Calculated properties

formula, symmetry, functional, remark, formation energy [eV per atom]
monoclinic Ga₂TeSe₄, No. 12, SCAN, doubtful: it includes the strain energy of another functional's geometry, -0.5
orthorhombic ordered PbSe₀.₅Te₀.₅, No. 74, GAM, -, -0.4